Calculated properties

r2SCAN+rVV10 run on CrSiTe3 (R-3) finished: average electron effective mass = 0.46 mₑ
r2SCAN run on Na2Tm2US6 (C2/m) finished: average electron effective mass = 19.00 mₑ
r2SCAN run on Y2AgBiO6 (R3) finished: average electron effective mass = 0.56 mₑ
r2SCAN+rVV10 run on Tl3Sb2AsTe6 (C2/m) finished: average electron effective mass = 0.13 mₑ
r2SCAN run on InSb(P2O7)2 (Pna2_1) finished: average electron effective mass = 1.10 mₑ
r2SCAN+rVV10 run on Ba3SiI2 (Fddd) finished: average electron effective mass = 0.44 mₑ
r2SCAN+rVV10 run on Pb(BF4)Br (C2/m) finished: average electron effective mass = 1.00 mₑ
r2SCAN+rVV10 run on AuInS2 (Ibam) finished: average electron effective mass = 0.41 mₑ
r2SCAN+rVV10 run on CsRb2K2P4 (C2/m) finished: average electron effective mass = 0.89 mₑ
r2SCAN run on SrLaCu2AmO6 (I4mm) finished: average electron effective mass = 2.00 mₑ
r2SCAN run on KNa3Au2P2 (Pm) finished: average electron effective mass = 0.22 mₑ
r2SCAN+U+rVV10 run on Cr3SeI4Cl3 (P3m1) finished: average electron effective mass = 1.30 mₑ